{"compound": "bare C54-phase TiSi2(001)", "system": "Mo atom (in Cl2MoO; bonded to O and 2 Cl, and to 2 Si and 2 Ti of the surface) of reacted MoOCl4 (split into Cl2Mo (on Si and Ti), O (on Si and Ti) and 2 × Cl (on Ti)), coverage 0.64 per nm²", "method": "r2SCAN+rVV10", "remark": "the thin slab distorts; the surface is metastable, as it has a lower form; other products may be lower", "Mo-O bond distance [Å]": 2.17, "minimum bond distance r_min(Mo–Cl) [Å]": 2.41, "maximum Mo–Cl bond length [Å]": 2.44, "shortest Mo(adsorbate)–Si(surface) bond length [Å]": 2.34, "maximum bond length r_max(Mo–Si_surf) [Å]": 2.41, "shortest Mo(adsorbate)–Ti(surface) bond length [Å]": 2.74}
{"compound": "Pt(s) growth from the gas-phase reactants Pt(PF3)4 + 2 O2 with 4 POF3 as the gaseous by-product", "method": "optB88-vdW//rev-vdW-DF2", "remark": "this method missed its lab check, putting depositions too far uphill", "electronic contribution to the reaction energy [eV]": -9.43, "ΔG at 200 °C with each gas at 1 bar [eV]": -9.91, "ΔG at 300 °C with each gas at 1 bar [eV]": -10.01, "ΔG at 400 °C with each gas at 1 bar [eV]": -10.10}
{"compound": "zincite (zinc oxide)", "system": "defect pair of a N substitutional on O and a Cu substitutional on Zn, charge -1, spin 1/2, about C3v symmetry, nucleus: O with 4 Zn at 1.95 to 2.03 Å, 4.91 Å from the atom with the most spin, mean of 3 alike", "method": "DD-PBE0 on HSE06 geometries", "¹⁷O hyperfine coupling (Axx + Ayy + Azz)/3 [MHz]": -5.72, "uniaxial hyperfine constant b of the oxygen-17 nucleus (A∥ = a + 2b) [MHz]": -0.99, "e²qQ/h for ¹⁷O [MHz]": 0.56, "Voronoi spin population of the atom [electrons]": 0.005}
{"compound": "reaction Ni(tmeda)Cl2* → NiCl2* + tmeda* on Ni/Si-terminated NiSi(111) precovered with 7.8 Ni per nm²", "system": "1.54 nm² cell, tmeda: tetramethylethylenediamine", "method": "RPBE//rev-vdW-DF2", "remark": "an adsorbed state may be short-lived; it may split as it lands; the path may rise further; only an estimate, as no saddle converged; may be bound too weakly, as this method favours another spin", "activation energy (Ea) relative to the adsorbed reactant state [eV]": 0.43}
{"compound": "(01-12) facet of InF3", "system": "ligand transfer F* + AlCl2(CH3) → Cl* + AlFCl(CH3), which hands Cl to a top In atom (originally bonded to 6 F), 1.17 nm² cell", "method": "RPBE//r2SCAN+rVV10", "remark": "not checked against measurements", "E_ads of the reactant prior to reaction (more negative = stronger binding) [eV]": -1.06}
{"compound": "the aqueous cleavage of the Si-N bond of SiF3-N(SiH3)2 (a cluster model of silicon nitride) by acid hydrolysis with H3O⁺", "system": "1 further explicit water, etchant at 1 mol/L, an alternative to the lowest path found, associative path", "method": "PBE0-D3(BJ)/SMD//B3LYP-D4", "remark": "this method missed its lab check; with so few waters the barrier may be far off; ωB97M-V's Si-N barriers are far below those from measured etch rates", "Gibbs energy of activation at 25 °C taken as the largest increase from the reactants or any preceding minimum [kJ/mol]": 89.9}
{"compound": "the aqueous equilibrium [Cu(C10H12N2O8)]²⁻ + H2O ⇌ [Cu(C10H12N2O8)(OH)]³⁻ + H⁺", "system": "ligand, in any protonation state: ethylenediaminetetraacetate", "method": "PBE0-D3(BJ)/SMD//B3LYP-D4 with no outer waters and a literature proton hydration energy", "remark": "the same calculation in ωB97M-V/SMD missed its lab check; the method's mean absolute error on like measurements is 4.1 log units", "acid ionization constant (pK_a) at 25 °C": 20.4}
{"compound": "amorphous SiO2 with 4.1 OH per nm²", "system": "reaction (O)2ZrCl2* + H2O → (O)2ZrCl(OH)* + HCl (co-reactant's ligand exchange; following O-H* + ZrCl4 → O-ZrCl3* + HCl and then O-H* + O-ZrCl3* → (O)2ZrCl2* + HCl; the grafted Zr is bonded to two O and one OH of the surface), 1.45 nm² cell", "method": "r2SCAN+rVV10", "remark": "one patch of a glass that a learned potential made; charges from the smooth valence density", "effective Bader charge at the TS geometry of the Zr atom taking part in the reaction [e]": 2.60, "effective Bader charge at the TS geometry of the Cl atom taking part in the reaction [e]": -0.55}
{"compound": "bare Ni(111)", "system": "ordered monolayer of the phosphonic acid C6H7O3P (R-PO(OH)2 → RPO3H* + ½ H2, R = phenyl), 4.81 molecules per nm², 2 per cell", "method": "rev-vdW-DF2", "remark": "this kind of calculation missed its lab check", "film thickness from the topmost atom of the uncoated substrate to the topmost atom of the monolayer, ignoring hydrogen [Å]": 6.9}
{"compound": "perfect crystal of hcp Ru", "system": "pulled normal to (10-15) at 0 K with the lateral lattice held and no shear, in its smallest cell, which allows no slip", "method": "DFT (PBEsol)", "remark": "not checked against measurements", "theoretical strength σth (maximum normal stress in tension) [GPa]": 46.5}
{"compound": "interstitial O in amorphous In-Zn oxide (In:Zn = 1:3)", "system": "at a site where it rests at charge 0 as a peroxide ion, with O bonded to Zn at 1.94 Å, Zn at 2.08 Å, Zn at 2.15 Å, and O bonded to Zn at 1.99 Å, Zn at 2.14 Å, Zn at 2.29 Å, Fermi level at the conduction band minimum, against ½O2", "method": "HISS", "remark": "a learned potential made the glass; not checked against measurements, and a related check on crystals missed; one site in one model; includes a lasting rearrangement of the glass", "formation energy of the defect in the -2 charge state [eV]": -1.27}
{"compound": "the aqueous reaction SiF3(NHBH2) + H3PO4 → BH2(NH2) + SiF3(OP(O)(OH)2)", "system": "undissociated molecules at 1 mol/L in pure water, no explicit solvent", "method": "r2SCAN-D4/SMD//B3LYP-D4", "remark": "checked against only a few measurements", "Gibbs free energy change for the reaction at 25 °C [kJ/mol]": -34.2}
{"compound": "a free-standing (001) film of 2 cation layers cut from polar orthorhombic (Pca21) ZrO2", "system": "polar axis c, with 2 H2O taken up on each face per 27 Å² cell", "method": "HSE06 on r2SCAN+rVV10 geometries", "remark": "not checked against measurements; it may have no barrier to the lower form; sensitive to the arrangement of H; only metastable; the k-mesh can miss a band edge", "surface ionization energy at the positive end of the polarization [eV]": 6.29, "VBM depth below the vacuum level of the negative polar face [eV]": 6.61, "electron affinity E_vac − EC on the side with positive bound polarization charge [eV]": 0.73, "electron affinity χ of the negatively poled surface [eV]": 1.05, "calculated band gap (counting any surface states) [eV]": 5.56}
{"compound": "amorphous In-Ga-Zn oxide (In:Ga:Zn = 2:3:1)", "system": "O atom (neighbours Ga at 1.93 Å (which has 4 O), In at 2.22 Å (6 O), Zn at 2.22 Å (4 O), In at 2.34 Å (6 O); 3.91 Å from the defect) at an O vacancy (charge +2; the missing O was bonded to 1 In and 2 Ga; nearest metals In at 1.9 Å, Ga at 2.5 Å, Ga at 2.6 Å, Ga at 3.0 Å and Ga at 3.3 Å)", "method": "LAK ΔSCF on r2SCAN geometries", "remark": "not checked against measurements; a learned potential made the glass; without the cell's charged background, about 0.2 eV higher per unit of positive charge", "O 1s binding energy relative to the average for oxygen in the defect-free film [eV]": 0.19}
{"compound": "amorphous GaZnO_x (Ga/Zn = 1/2)", "system": "O atom (bonded to 4 Zn; 3.84 Å from the defect) at an O vacancy with one H 3.8 Å away (charge -1; as H on metal; the missing O was bonded to 2 Ga and 1 Zn; the metals nearest to the vacant site are Zn at 1.7 Å, Ga at 1.8 Å, Zn at 2.1 Å, Zn at 2.4 Å and Zn at 2.8 Å)", "method": "r2SCAN meta-GGA", "remark": "not checked against measurements; a learned potential made the glass; metals trap two of the electrons, and in HSE06 such forms are almost never as stable as charge +1; without the cell's charged background, about 0.2 eV higher per unit of positive charge; with the core hole its sign may differ", "initial-state chemical shift of the O 1s binding energy from its mean in the defect-free film [eV]": 0.03, "initial-state O 1s core-level binding energy shift relative to the same atom in the defect-free structure [eV]": -0.07}
{"compound": "the reaction MoCp(CO)2(NO)* → MoCp(CO)2* + NO* on Mo(321) precovered with 10.8 NH per nm²", "system": "1.67 nm² cell", "method": "rev-vdW-DF2", "remark": "this method missed its lab check on clean surfaces' barriers; the barrier may be far too high, as the path may not begin at the reactant's lowest pose; only an estimate, as no saddle converged", "energy of the activated complex relative to the reactant in the gas phase [eV]": -0.87}
{"compound": "normal spinel magnesium aluminate", "system": "Pt substitutional on Mg", "method": "HSE06 hybrid DFT", "highest thermodynamically stable charge state [e]": 3, "minimum stable charge state [e]": -2}
{"compound": "gaseous GaMe2(iPr-amd)", "system": "name: (N,N'-diisopropylacetamidinato)dimethylgallium", "method": "G0W0@ωB97X-D3(BJ)//ωB97X-D3(BJ)", "remark": "not checked against measurements", "vertical ionization energy from occupied level 2 (counted from the HOMO, degenerate levels as one) [eV]": 9.1, "vertical ionization energy from occupied level 3 (counted from the HOMO, degenerate levels as one) [eV]": 9.6, "vertical ionization energy from occupied level 4 (counted from the HOMO, degenerate levels as one) [eV]": 10.5, "vertical ionization energy from occupied level 5 (counted from the HOMO, degenerate levels as one) [eV]": 11.4, "vertical ionization energy from occupied level 6 (counted from the HOMO, degenerate levels as one) [eV]": 12.2, "vertical ionization energy from occupied level 7 (counted from the HOMO, degenerate levels as one) [eV]": 12.4}
{"compound": "CoCl2(10-14) with one added CoCl2 unit", "system": "reaction Co* + en(g) → Co(en)* (en = ethylenediamine) at the added Co atom (originally bonded to 4 Cl), 1.49 nm² cell", "method": "RPBE//r2SCAN+rVV10", "remark": "not checked against measurements; its electronic state is in doubt", "ΔE_uptake of the ligand [eV]": -1.27}
{"compound": "Si(100)-(2×1), with one H on each dimer atom", "system": "etch step (*Si)2(*SiH)SiH + H2O(g) + H2O(g) → (*Si)2SiH(OH) + *SiH2 + H2O(g) (H2O breaking the Si-Si dimer bond, with a second H2O as the proton's relay), 1.18 nm² cell", "method": "transition-state theory on ωB97M-V//r2SCAN+rVV10", "remark": "r2SCAN+rVV10 missed its lab check on barriers", "log10(k/s⁻¹) from the adsorbed state at 25 °C": -11.9, "log10(k/s⁻¹) from the adsorbed state at 250 °C": -2.3}
{"compound": "Hf_Al near the a-HfO2/a-Al2O3 interface", "system": "1.1 Å into the amorphous Al2O3 from interface 1, at a site bonded to 5 O, Fermi level at the VBM of amorphous HfO2, against hcp Hf and fcc Al", "method": "r2SCAN meta-GGA", "remark": "one site in one model; not converged with the cell's size; not checked against measurements", "formation energy, charge state -1 [eV]": 4.52}
{"compound": "wurtzite AlN with Si on 4.17% of the cation sites and C on 4.17% of the anion sites", "system": "stress-free, one quasi-random Al46Si2C2N46 cell, lowest unconstrained path found for polarization reversal in 48 formula units", "method": "HSE06 on r2SCAN+rVV10 geometries", "calculated band gap (at the transition state) [eV]": 4.72}
{"compound": "single Zn atom on free-standing 1H-MoS2 monolayer with a double O_S substitution at one S column", "method": "rev-vdW-DF2 on r2SCAN+rVV10 geometries", "remark": "the same calculation in r2SCAN+rVV10 missed its lab check", "binding energy at the most stable site, relative to the free atom (positive = bound) [eV]": 0.22, "ETS − E_free atom for penetration through the sheet [eV]": 5.11, "ΔE at the most stable site, relative to an adatom on the defect-free sheet [eV]": -0.07, "energy of the penetration transition state referenced to the adatom on the pristine sheet [eV]": 5.27}
{"compound": "sublimation 1/2 Ga2(C7H10F6NO2)2(Me)4(s) → GaC9F6H16NO2(g) (C7H10F6NO2 has SMILES COCCNCC([O-])(C(F)(F)F)C(F)(F)F)", "system": "molecular crystal, space group P21/c, 2 formula units per primitive cell, hypothetical packing copied from the In analogue", "method": "rev-vdW-DF2", "remark": "this method missed its lab check on differences between like compounds; the molecule's bonds changed as the crystal relaxed, so its structure may be wrong; the molecule's bonding changes as it leaves the crystal; this functional's sublimation energies depend on the pseudopotentials", "enthalpy of sublimation at 298 K [kJ/mol]": 104.8}